{"formula": "gaseous C2Cl4", "case": "name: tetrachloroethylene", "xc": "G0W0@ωB97X-D3(BJ)//ωB97X-D3(BJ)", "remark": "not checked against measurements", "ionisation energy of occupied level 11, counted from the highest, degenerate levels grouped [eV]": 23.2, "ionisation energy of occupied level 12, counted from the highest, degenerate levels grouped [eV]": 25.7, "ionisation energy of occupied level 13, counted from the highest, degenerate levels grouped [eV]": 26.4, "ionisation energy of occupied level 14, counted from the highest, degenerate levels grouped [eV]": 27.7, "ionisation energy of occupied level 15, counted from the highest, degenerate levels grouped [eV]": 29.4}